{"compound": "non-crystalline 78.8SnO₂·21.2Ga₂O₃", "method": "r²SCAN+rVV10", "remark": "a learned potential made the glass", "density [g/cm³]": 6.268, "Young's modulus [GPa]": 132, "mean coordination of the cations": 5.45, "mean bond length [Å]": 2.018, "formation energy [eV/atom]": -1.82}
{"compound": "amorphous Si74Al16B10 oxynitride with 28% N", "method": "r²SCAN+rVV10", "remark": "a learned potential made the glass", "density [g/cm³]": 2.530, "Young's modulus [GPa]": 111, "mean coordination of the cations": 3.86, "mean bond length [Å]": 1.664, "formation energy [eV/atom]": -2.32}
{"compound": "amorphous Fe76B16Si8", "method": "r²SCAN", "remark": "a learned potential made the glass", "density [g/cm³]": 7.134, "mean coordination": 12.2, "mean bond length [Å]": 2.491, "formation energy [eV/atom]": -0.0236}
{"compound": "amorphous Nb72Ta21Ti7 oxide", "method": "r²SCAN+rVV10", "remark": "a learned potential made the glass", "density [g/cm³]": 4.903, "Young's modulus [GPa]": 79.6, "mean coordination of the cations": 5.65, "mean bond length [Å]": 1.964, "formation energy [eV/atom]": -2.91}
{"compound": "non-crystalline Si₀.₆₆B₀.₃₄O₀.₅₆₃N₀.₈₄₅", "method": "r²SCAN+rVV10", "remark": "a learned potential made the glass", "density [g/cm³]": 2.538, "Young's modulus [GPa]": 147, "mean coordination of the cations": 3.66, "mean bond length [Å]": 1.629, "formation energy [eV/atom]": -1.62}
{"compound": "amorphous In54Zn25Sn21 oxide", "method": "r²SCAN+rVV10", "remark": "a learned potential made the glass", "density [g/cm³]": 6.702, "Young's modulus [GPa]": 116, "mean coordination of the cations": 5.43, "mean bond length [Å]": 2.113, "formation energy [eV/atom]": -1.74}
{"compound": "non-crystalline 56.1Ta₂O₅·30.8Nb₂O₅·13.1ZrO₂", "method": "r²SCAN+rVV10", "remark": "a learned potential made the glass", "density [g/cm³]": 6.173, "Young's modulus [GPa]": 85.4, "mean coordination of the cations": 5.68, "mean bond length [Å]": 1.970, "formation energy [eV/atom]": -3.00}
{"compound": "non-crystalline Ge₉Sb₂₃Se₆₈", "method": "r²SCAN+rVV10", "remark": "a learned potential made the glass", "density [g/cm³]": 4.805, "Young's modulus [GPa]": 16.1, "mean coordination": 2.49, "formation energy [eV/atom]": -0.149}
{"compound": "amorphous Co57B22Fe21", "method": "r²SCAN", "remark": "a learned potential made the glass", "density [g/cm³]": 8.022, "mean coordination": 12.2, "mean bond length [Å]": 2.411, "formation energy [eV/atom]": 0.00348}
{"compound": "non-crystalline 63SiO₂·37MgO", "method": "r²SCAN+rVV10", "remark": "a learned potential made the glass", "density [g/cm³]": 2.602, "Young's modulus [GPa]": 85.2, "mean coordination of the cations": 4.24, "mean bond length [Å]": 1.787, "formation energy [eV/atom]": -2.97}
{"compound": "amorphous Al64Hf15Zr11Y10 oxide", "method": "r²SCAN+rVV10", "remark": "a learned potential made the glass", "density [g/cm³]": 4.857, "Young's modulus [GPa]": 154, "mean coordination of the cations": 5.30, "mean bond length [Å]": 1.973, "formation energy [eV/atom]": -3.44}
{"compound": "non-crystalline 94.2SiO₂·5.8B₂O₃", "method": "r²SCAN+rVV10", "remark": "a learned potential made the glass", "density [g/cm³]": 2.156, "Young's modulus [GPa]": 57.4, "mean coordination of the cations": 3.90, "mean bond length [Å]": 1.600, "formation energy [eV/atom]": -2.91}
{"compound": "non-crystalline (SnO₂)₀.₈₅₇(Ga₂O₃)₀.₀₉₁(In₂O₃)₀.₀₅₁", "method": "r²SCAN+rVV10", "remark": "a learned potential made the glass", "density [g/cm³]": 6.230, "Young's modulus [GPa]": 118, "mean coordination of the cations": 5.66, "mean bond length [Å]": 2.053, "formation energy [eV/atom]": -1.76}
{"compound": "non-crystalline 40.7SnO₂·27.5ZnO·22SiO₂·9.9Ga₂O₃", "method": "r²SCAN+rVV10", "remark": "a learned potential made the glass", "density [g/cm³]": 5.293, "Young's modulus [GPa]": 101, "mean coordination of the cations": 4.95, "mean bond length [Å]": 1.953, "formation energy [eV/atom]": -2.02}
{"compound": "non-crystalline As₅₀Sb₅P₇Se₃₈", "method": "r²SCAN+rVV10", "remark": "a learned potential made the glass", "density [g/cm³]": 4.541, "Young's modulus [GPa]": 19.1, "mean coordination": 2.64, "mean bond length [Å]": 2.458, "formation energy [eV/atom]": 0.0230}
{"compound": "amorphous Ge34S66", "method": "r²SCAN+rVV10", "remark": "a learned potential made the glass", "density [g/cm³]": 2.790, "Young's modulus [GPa]": 17.6, "mean coordination": 2.66, "mean bond length [Å]": 2.234, "formation energy [eV/atom]": -0.286}
{"compound": "non-crystalline Hf₀.₇₄Y₀.₁₅Si₀.₁₁O₁.₄N₀.₃₅", "method": "r²SCAN+rVV10", "remark": "a learned potential made the glass", "density [g/cm³]": 8.339, "Young's modulus [GPa]": 142, "mean coordination of the cations": 5.92, "mean bond length [Å]": 2.117, "formation energy [eV/atom]": -3.24}
{"compound": "non-crystalline 27.4In₂O₃·51SnO₂·21.7ZrO₂", "method": "r²SCAN+rVV10", "remark": "a learned potential made the glass", "density [g/cm³]": 6.499, "Young's modulus [GPa]": 115, "mean coordination of the cations": 5.90, "mean bond length [Å]": 2.114, "formation energy [eV/atom]": -2.11}
{"compound": "amorphous Zr61Sc29Y10 oxide", "method": "r²SCAN+rVV10", "remark": "a learned potential made the glass", "density [g/cm³]": 5.048, "Young's modulus [GPa]": 141, "mean coordination of the cations": 6.38, "mean bond length [Å]": 2.147, "formation energy [eV/atom]": -3.73}
{"compound": "non-crystalline Ni₆₈N₃₂", "method": "r²SCAN", "remark": "a learned potential made the glass", "density [g/cm³]": 7.089, "mean coordination": 9.12, "mean bond length [Å]": 2.335, "formation energy [eV/atom]": 0.183}
{"compound": "non-crystalline 83.7TiO₂·12.2Ta₂O₅·4.1Lu₂O₃", "method": "r²SCAN+rVV10", "remark": "a learned potential made the glass", "density [g/cm³]": 5.303, "Young's modulus [GPa]": 114, "mean coordination of the cations": 5.70, "mean bond length [Å]": 1.972, "formation energy [eV/atom]": -3.27}
{"compound": "non-crystalline 74.2SiO₂·13.2B₂O₃·9.4Al₂O₃·3.1Na₂O", "method": "r²SCAN+rVV10", "remark": "a learned potential made the glass", "density [g/cm³]": 2.263, "Young's modulus [GPa]": 58.5, "mean coordination of the cations": 3.92, "mean bond length [Å]": 1.674, "formation energy [eV/atom]": -2.88}
{"compound": "non-crystalline In₁₂Sb₄₈Te₄₀", "method": "r²SCAN+rVV10", "remark": "a learned potential made the glass", "density [g/cm³]": 6.021, "Young's modulus [GPa]": 26.5, "mean coordination": 3.04, "mean bond length [Å]": 2.912, "formation energy [eV/atom]": -0.0320}
{"compound": "non-crystalline 78HfO₂·11La₂O₃·6.7Y₂O₃·4.3Al₂O₃", "method": "r²SCAN+rVV10", "remark": "a learned potential made the glass", "density [g/cm³]": 7.965, "Young's modulus [GPa]": 121, "mean coordination of the cations": 6.36, "mean bond length [Å]": 2.189, "formation energy [eV/atom]": -3.73}
{"compound": "amorphous Ti49Al36Ge15 oxide", "method": "r²SCAN+rVV10", "remark": "a learned potential made the glass", "density [g/cm³]": 3.806, "Young's modulus [GPa]": 125, "mean coordination of the cations": 5.04, "mean bond length [Å]": 1.874, "formation energy [eV/atom]": -3.01}
{"compound": "non-crystalline 69.8ZrO₂·26TiO₂·4.2Ta₂O₅", "method": "r²SCAN+rVV10", "remark": "a learned potential made the glass", "density [g/cm³]": 5.468, "Young's modulus [GPa]": 134, "mean coordination of the cations": 6.34, "mean bond length [Å]": 2.084, "formation energy [eV/atom]": -3.52}
{"compound": "non-crystalline 25.4Ga₂O₃·19.6Al₂O₃·29SiO₂·26.1SnO₂", "method": "r²SCAN+rVV10", "remark": "a learned potential made the glass", "density [g/cm³]": 4.398, "Young's modulus [GPa]": 118, "mean coordination of the cations": 4.71, "mean bond length [Å]": 1.862, "formation energy [eV/atom]": -2.43}
{"compound": "non-crystalline (In₂O₃)₀.₅₉(Ga₂O₃)₀.₄₁", "method": "r²SCAN+rVV10", "remark": "a learned potential made the glass", "density [g/cm³]": 6.307, "Young's modulus [GPa]": 115, "mean coordination of the cations": 5.28, "mean bond length [Å]": 2.065, "formation energy [eV/atom]": -1.88}
{"compound": "non-crystalline Si₀.₇₇Y₀.₂₃O₁.₄₄₂N₀.₂₉₅", "method": "r²SCAN+rVV10", "remark": "a learned potential made the glass", "density [g/cm³]": 3.189, "Young's modulus [GPa]": 99.0, "mean coordination of the cations": 4.55, "mean bond length [Å]": 1.878, "formation energy [eV/atom]": -2.79}
{"compound": "amorphous Ge45As16Se39", "method": "r²SCAN+rVV10", "remark": "a learned potential made the glass", "density [g/cm³]": 4.848, "Young's modulus [GPa]": 38.6, "mean coordination": 3.06, "mean bond length [Å]": 2.465, "formation energy [eV/atom]": -0.0599}
{"compound": "non-crystalline Si₀.₇Ca₀.₂₄B₀.₀₆O₀.₄₁₃N₀.₈₇₈", "method": "r²SCAN+rVV10", "remark": "a learned potential made the glass", "density [g/cm³]": 2.855, "Young's modulus [GPa]": 142, "mean coordination of the cations": 4.41, "mean bond length [Å]": 1.951, "formation energy [eV/atom]": -1.75}
{"compound": "non-crystalline 51.8Al₂O₃·30Y₂O₃·18.2ZrO₂", "method": "r²SCAN+rVV10", "remark": "a learned potential made the glass", "density [g/cm³]": 4.137, "Young's modulus [GPa]": 123, "mean coordination of the cations": 5.26, "mean bond length [Å]": 2.041, "formation energy [eV/atom]": -3.49}